Simulation summary

At the r2SCAN+rVV10 level, orthorhombic IrSBr (space group Pmmn, #59) shows a static dielectric constant of 18.9.

At the GGA-PBE level, hexagonal CuBe3 (space group P63/mmc, #194) shows a computed band gap of 0.00 eV.

According to r²SCAN, tetragonal Li2CdSiTe4 (space group I-4, #82) has an average volume per atom of 31.2 Å3/atom.

At the rev-vdW-DF2 level, demicheleite-(I) (bismuth sulfoiodide) shows a computed band gap of 1.64 eV. When it is measured, the optical gap is 1.58 eV (light polarised E perpendicular to c).